r2SCAN+rVV10 gives CrRb4Se4 [P4_2/nmc, #137] a mean Bader basin volume (Rb) of 30.5 Å³, a mean Bader basin volume (Cr) of 11.4 Å³ and a mean Bader basin volume (Se) of 45.4 Å³.
r2SCAN predicts that Mo3BaAs3 [P6_3/m, #176] has a mean Bader basin volume (Ba) of 27.4 Å³, a mean Bader basin volume (Mo) of 15.2 Å³ and a mean Bader basin volume (As) of 29.3 Å³.
r2SCAN gives Pd2NaS3 [P-3m1, #164] a mean Bader basin volume (Na) of 10.5 Å³, a mean Bader basin volume (Pd) of 18.3 Å³ and a mean Bader basin volume (S) of 25.1 Å³.
r2SCAN predicts that AuIr4Nb5 [P4/mmm, #123] has a mean Bader basin volume (Nb) of 13.1 Å³, a mean Bader basin volume (Ir) of 18.9 Å³ and a mean Bader basin volume (Au) of 20.4 Å³.
r2SCAN predicts that Rh2SrSiAs [I4mm, #107] has a mean Bader basin volume (Sr) of 17.4 Å³, a mean Bader basin volume (Rh) of 19.4 Å³, a mean Bader basin volume (Si) of 15.2 Å³ and a mean Bader basin volume (As) of 21.1 Å³.
r2SCAN gives ZnAu2NiSc4 [R-3m, #166] a mean Bader basin volume (Sc) of 11.3 Å³, a mean Bader basin volume (Ni) of 22.1 Å³, a mean Bader basin volume (Au) of 29.2 Å³ and a mean Bader basin volume (Zn) of 20.7 Å³.
r2SCAN gives ZnPt3Ba3 [C2/m, #12] a mean Bader basin volume (Ba) of 26.9 Å³, a mean Bader basin volume (Pt) of 31.3 Å³ and a mean Bader basin volume (Zn) of 16.2 Å³.
r2SCAN predicts that Ga2Ni3Mg [P6/mmm, #191] has a mean Bader basin volume (Mg) of 7.0 Å³, a mean Bader basin volume (Ni) of 16.0 Å³ and a mean Bader basin volume (Ga) of 15.3 Å³.
r2SCAN gives In3Ni2Y2 [C2/m, #12] a mean Bader basin volume (Y) of 16.8 Å³, a mean Bader basin volume (Ni) of 19.2 Å³ and a mean Bader basin volume (In) of 24.0 Å³.
r2SCAN gives Ce4N2Te2S [C2/m, #12] a mean Bader basin volume (Ce) of 21.2 Å³, a mean Bader basin volume (N) of 15.8 Å³, a mean Bader basin volume (Te) of 42.4 Å³ and a mean Bader basin volume (S) of 27.2 Å³.
r2SCAN predicts that NpTh2BaN5 [Immm, #71] has a mean Bader basin volume (Ba) of 26.1 Å³, a mean Bader basin volume (Th) of 19.8 Å³, a mean Bader basin volume (Np) of 15.1 Å³ and a mean Bader basin volume (N) of 15.5 Å³.
r2SCAN predicts that Li2B10H10 [P6422] has a mean Bader basin volume (Li) of 3.6 Å³, a mean Bader basin volume (B) of 7.3 Å³ and a mean Bader basin volume (H) of 11.3 Å³.
r2SCAN+U gives CrBaF5 [C2/c, #15] a mean Bader basin volume (Ba) of 25.1 Å³, a mean Bader basin volume (Cr) of 7.6 Å³ and a mean Bader basin volume (F) of 16.6 Å³.
r2SCAN+rVV10 gives HgCs2GeTe4 [I-42m, #121] a mean Bader basin volume (Cs) of 35.5 Å³, a mean Bader basin volume (Hg) of 29.1 Å³, a mean Bader basin volume (Ge) of 20.4 Å³ and a mean Bader basin volume (Te) of 45.5 Å³.
r2SCAN gives GaScCa2S5 [Cmc2_1, #36] a mean Bader basin volume (Ca) of 13.7 Å³, a mean Bader basin volume (Sc) of 10.1 Å³, a mean Bader basin volume (Ga) of 11.7 Å³ and a mean Bader basin volume (S) of 28.1 Å³.
r2SCAN gives Y2Sc5Zr [Pbam] a mean Bader basin volume (Y) of 23.5 Å³, a mean Bader basin volume (Sc) of 23.7 Å³ and a mean Bader basin volume (Zr) of 47.7 Å³.
r2SCAN+rVV10 predicts that NpCu2Cs2Se4 [C2/m, #12] has a mean Bader basin volume (Cs) of 35.6 Å³, a mean Bader basin volume (Cu) of 14.4 Å³, a mean Bader basin volume (Np) of 20.1 Å³ and a mean Bader basin volume (Se) of 31.5 Å³.
r2SCAN predicts that Mn4Hf3P4 [Immm, #71] has a mean Bader basin volume (Hf) of 13.1 Å³, a mean Bader basin volume (Mn) of 11.3 Å³ and a mean Bader basin volume (P) of 17.9 Å³.
r2SCAN gives Yb2CaO4 [Pnma, #62] a mean Bader basin volume (Ca) of 11.9 Å³, a mean Bader basin volume (Yb) of 12.1 Å³ and a mean Bader basin volume (O) of 14.1 Å³.
r2SCAN+rVV10 gives InP2S6 [R3, #146] a mean Bader basin volume (In) of 15.5 Å³, a mean Bader basin volume (P) of 10.7 Å³ and a mean Bader basin volume (S) of 27.9 Å³.
r2SCAN gives NpNiBaS3 [Cmcm, #63] a mean Bader basin volume (Ba) of 25.9 Å³, a mean Bader basin volume (Ni) of 13.3 Å³, a mean Bader basin volume (Np) of 19.1 Å³ and a mean Bader basin volume (S) of 26.1 Å³.
r2SCAN predicts that CuPt3 [R-3m, #166] has a mean Bader basin volume (Pt) of 15.7 Å³ and a mean Bader basin volume (Cu) of 10.7 Å³.
r2SCAN+rVV10 gives In2La5Se2 [Cmce, #64] a mean Bader basin volume (La) of 26.4 Å³, a mean Bader basin volume (In) of 36.3 Å³ and a mean Bader basin volume (Se) of 32.9 Å³.
r2SCAN gives PtCa2H4 [Pmmn, #59] a mean Bader basin volume (Ca) of 14.1 Å³, a mean Bader basin volume (Pt) of 31.5 Å³ and a mean Bader basin volume (H) of 8.7 Å³.
r2SCAN predicts that MnZnB [Cmcm] has a mean Bader basin volume (Mn) of 9.9 Å³, a mean Bader basin volume (Zn) of 13.4 Å³ and a mean Bader basin volume (B) of 8.4 Å³.
r2SCAN+rVV10 gives VHf3S8 [C2/m, #12] a mean Bader basin volume (Hf) of 11.9 Å³, a mean Bader basin volume (V) of 9.2 Å³ and a mean Bader basin volume (S) of 27.1 Å³.
r2SCAN+rVV10 gives ReKH2Cl8 [P-1, #2] a mean Bader basin volume (K) of 22.5 Å³, a mean Bader basin volume (Re) of 12.3 Å³, a mean Bader basin volume (H) of 3.6 Å³ and a mean Bader basin volume (Cl) of 28.8 Å³.
r2SCAN gives Y3Mg4Pt4 [Immm] a mean Bader basin volume (Y) of 16.0 Å³, a mean Bader basin volume (Mg) of 6.7 Å³ and a mean Bader basin volume (Pt) of 38.4 Å³.
r2SCAN predicts that SnInRu2 [Fm-3m, #225] has a mean Bader basin volume (Ru) of 17.7 Å³, a mean Bader basin volume (In) of 14.3 Å³ and a mean Bader basin volume (Sn) of 15.7 Å³.
r2SCAN+U predicts that BaAgCu2F8 [I-4] has a mean Bader basin volume (Ag) of 16.0 Å³, a mean Bader basin volume (Ba) of 23.4 Å³, a mean Bader basin volume (Cu) of 10.1 Å³ and a mean Bader basin volume (F) of 12.6 Å³.
r2SCAN+U gives Li9Fe3O2F14 [P-1] a mean Bader basin volume (Li) of 3.0 Å³, a mean Bader basin volume (Fe) of 7.4 Å³, a mean Bader basin volume (O) of 15.4 Å³ and a mean Bader basin volume (F) of 14.5 Å³.
r2SCAN predicts that Zr5Ti5Ge6 [Amm2] has a mean Bader basin volume (Zr) of 17.1 Å³, a mean Bader basin volume (Ti) of 11.8 Å³ and a mean Bader basin volume (Ge) of 23.4 Å³.